Crystal, Case, Functional, Remark, Result
inward diffusion of C on ferromagnetic Ni (111), "C coverage 2.1 atoms/nm², from the most stable surface site to the most stable subsurface site up to 2.15 Å deep", r²SCAN+rVV10 + harmonic transition-state theory on rescaled rev-vdW-DF2 geometries and vibrations, the same calculation in rev-vdW-DF2 missed its lab check, log10 of the rate constant in s⁻¹ (200 °C) 3.4; log10 of the rate constant in s⁻¹ (300 °C) 5.1; log10 of the rate constant in s⁻¹ (400 °C) 6.3
"inward chlorine diffusion at TiSi2(111) (C54 phase, Si-terminated)", "axes a < b < c, 1.5 Cl atoms/nm², from its most stable site on the surface to that 2.15 to 4.3 Å deep", BEEF-vdW + harmonic transition-state theory on rescaled rev-vdW-DF2 geometries and vibrations, not checked against measurements; the clean surface is partly reconstructed; the saddle leads to a state with a displaced host atom, log10 of the rate constant in s⁻¹ (200 °C) -44.2; log10 of the rate constant in s⁻¹ (300 °C) -34.4; log10 of the rate constant in s⁻¹ (400 °C) -27.5
outward hopping of atomic N at the Pt(111) facet, "N coverage 10.6 atoms/nm² (5 per cell), most weakly bound atom moving from its most stable subsurface site (depth ≤ 2.15 Å) to its most stable surface site, the rest staying adsorbed", r²SCAN+rVV10 + harmonic transition-state theory on rescaled rev-vdW-DF2 geometries and vibrations, not checked against measurements, log10 of the rate constant in s⁻¹ (200 °C) -3.1; log10 of the rate constant in s⁻¹ (300 °C) -0.3; log10 of the rate constant in s⁻¹ (400 °C) 1.7
x = 1.75 composition of a-SiOₓ modeled by Si40O70, "reaction Si-Si + HCl → Si-Cl + H-Si of one molecule with one Si-Si bond, for cleavage of one 2.35 Å bond chosen for its low TS energy, with attack on Si bound to 3 O and 1 Si, the leaving-group Si joined to 3 O and 1 Si at 102°, 103° and 132° to the cleaved bond", transition-state theory on r²SCAN+rVV10, not checked against measurements; the glass is a bond-switching model; may be several orders of magnitude too high; the highest of 2 saddles; no tunnelling or back reaction, "log10 of the rate constant in s⁻¹ (once the molecule is beside the bond, 25 °C) -9.3; log10 of the rate per bond in s⁻¹ (in equilibrium with the gas at 1 bar, 25 °C) -10.6"
inward diffusion of P at the Si/Ti-terminated TiSi(210) surface, "axes b < c < a, 1.0 P atoms/nm², from its most stable site on the surface to that up to 2.15 Å deep", BEEF-vdW + harmonic transition-state theory on rescaled rev-vdW-DF2 geometries and vibrations, not checked against measurements; a lower route may have been missed; the saddle leads to a state with a displaced host atom, log10 of the rate constant in s⁻¹ (200 °C) -19.3; log10 of the rate constant in s⁻¹ (300 °C) -13.8; log10 of the rate constant in s⁻¹ (400 °C) -9.9
inward diffusion of O at the Ru(10-10) surface, "the most weakly bound atom of an adsorbed layer of 4.3 O atoms/nm² (3 per cell), with the others left on the surface, from its most stable site on the surface to that up to 2.15 Å deep", rev-vdW-DF2 + harmonic transition-state theory, "not checked against measurements; rough, as the saddle is mainly a motion of other atoms; the saddle leads to a state with another adatom moved", log10 of the rate constant in s⁻¹ (200 °C) -22.6; log10 of the rate constant in s⁻¹ (300 °C) -16.4; log10 of the rate constant in s⁻¹ (400 °C) -12.0
outward hopping of atomic S at the Ta(110) facet, "S areal density 1.6 nm⁻², from the energetically preferred site 2.15–4.3 Å below the surface to that in the top 2.15 Å", RPBE + harmonic transition-state theory on rescaled rev-vdW-DF2 geometries and vibrations, not checked against measurements; the saddle leads to a state with a displaced host atom, log10 of the rate constant in s⁻¹ (200 °C) -3.5; log10 of the rate constant in s⁻¹ (300 °C) -0.6; log10 of the rate constant in s⁻¹ (400 °C) 1.4
P diffusion into the Cu(100) surface, "areal density 1.7 P nm⁻², inward hop from the lowest-energy on-surface site to the lowest-energy site between 2.15 and 4.3 Å deep", r²SCAN+rVV10 + harmonic transition-state theory on rescaled rev-vdW-DF2 geometries and vibrations, not checked against measurements; the saddle leads to a state with a displaced host atom, log10 of the rate constant in s⁻¹ (200 °C) -27.0; log10 of the rate constant in s⁻¹ (300 °C) -20.1; log10 of the rate constant in s⁻¹ (400 °C) -15.2
B diffusion into the Rh(100) surface, "B coverage 1.7 atoms/nm², from the most stable surface site to the most stable subsurface site up to 2.15 Å deep", rev-vdW-DF2 + harmonic transition-state theory, not checked against measurements, log10 of the rate constant in s⁻¹ (200 °C) -0.7; log10 of the rate constant in s⁻¹ (300 °C) 1.7; log10 of the rate constant in s⁻¹ (400 °C) 3.4
near-surface diffusion of P deeper into Al/Sc-terminated Al3Sc(111), "P coverage 1.1 atoms/nm², from the most stable surface site to the most stable subsurface site up to 2.15 Å deep", RPBE + harmonic transition-state theory on rescaled rev-vdW-DF2 geometries and vibrations, not checked against measurements; the saddle leads to a state with a displaced host atom, log10 of the rate constant in s⁻¹ (200 °C) -5.5; log10 of the rate constant in s⁻¹ (300 °C) -2.4; log10 of the rate constant in s⁻¹ (400 °C) -0.1
H diffusion into the Pd(111) surface, "most weakly bound H of a 15.1 atoms/nm² adlayer (9 per cell), others left on the surface, from its most stable surface site to the most stable site up to 2.15 Å deep, no tunneling", RPBE + harmonic transition-state theory on rescaled rev-vdW-DF2 geometries and vibrations, not checked against measurements, log10 of the rate constant in s⁻¹ (200 °C) 8.8; log10 of the rate constant in s⁻¹ (300 °C) 9.5; log10 of the rate constant in s⁻¹ (400 °C) 10.1
Ta2O5 glass, "reaction Ta-O + H2S → Ta-SH + H-O of one molecule with one Ta-O bond, attack at the Ta of one TaO6 unit, 1.9 Å bond taken as typical, leaving O shared by 2 Ta with a bridging angle of 141°", transition-state theory on r²SCAN+rVV10, not checked against measurements; a learned potential made the glass; other bonds change too; the search is unsure in glasses with a metal; the attacked bond doesn't fully break; no tunnelling or back reaction, "log10 of the rate constant in s⁻¹ (once the molecule is beside the bond, 400 °C) 9.7; log10 of the rate per bond in s⁻¹ (in equilibrium with the gas at 1 bar, 400 °C) -13.0; log10 of the rate constant in s⁻¹ (once the molecule is beside the bond, 900 °C) 11.2; log10 of the rate per bond in s⁻¹ (in equilibrium with the gas at 1 bar, 900 °C) -5.6"
inward diffusion of F at the Mo(111) surface, "the most weakly bound atom of an adsorbed layer of 5.8 F atoms/nm² (3 per cell), with the others left on the surface, from its most stable site up to 2.15 Å deep to that 2.15 to 4.3 Å deep", r²SCAN+rVV10 + harmonic transition-state theory on rescaled rev-vdW-DF2 geometries and vibrations, not checked against measurements, log10 of the rate constant in s⁻¹ (200 °C) 9.4; log10 of the rate constant in s⁻¹ (300 °C) 10.0; log10 of the rate constant in s⁻¹ (400 °C) 10.4
hydrogenated amorphous silicon-carbon alloy (a-SiC:H) with 42 at.% H (model composition Si40C44H60), "reaction Si-H + H2S → Si-SH + H2 of one molecule with one Si-H bond, one 1.49 Å bond chosen for a low-energy final state, first coordination shell 1 H + 3 C around the attacked Si and 1 Si around the leaving H", transition-state theory on r²SCAN+rVV10, not checked against measurements; the glass is a bond-switching model; may be several orders of magnitude too high; no tunnelling or back reaction, "log10 of the rate constant in s⁻¹ (once the molecule is beside the bond, 25 °C) -7.9; log10 of the rate per bond in s⁻¹ (in equilibrium with the gas at 1 bar, 25 °C) -28.5"
HfSiO4 glass, "reaction Si-O + NH3 → Si-NH2 + H-O of one molecule with one Si-O bond, for cleavage of one 1.6 Å bond selected for a low transition-state energy, where the attacked Si has 4 O neighbors and the departing O has 2 Si neighbors, with an Si–O–Si angle of 130°", transition-state theory on r²SCAN+rVV10, "not checked against measurements; a learned potential made the glass; other bonds change too; the search is unsure in glasses with a metal; includes the molecule's move from another atom, where it may react more easily; the attacked bond doesn't fully break; no tunnelling or back reaction", "log10 of the rate constant in s⁻¹ (once the molecule is beside the bond, 400 °C) 2.7; log10 of the rate constant in s⁻¹ (once the molecule is beside the bond, 900 °C) 7.2"
inward diffusion of H at the ferromagnetic Co(0001) surface, "the most weakly bound atom of an adsorbed layer of 10.5 H atoms/nm² (5 per cell), with the others left on the surface, from its most stable site up to 2.15 Å deep to that 2.15 to 4.3 Å deep, no tunneling", r²SCAN+rVV10 + harmonic transition-state theory on rescaled rev-vdW-DF2 geometries and vibrations, not checked against measurements, log10 of the rate constant in s⁻¹ (200 °C) 5.4; log10 of the rate constant in s⁻¹ (300 °C) 6.7; log10 of the rate constant in s⁻¹ (400 °C) 7.7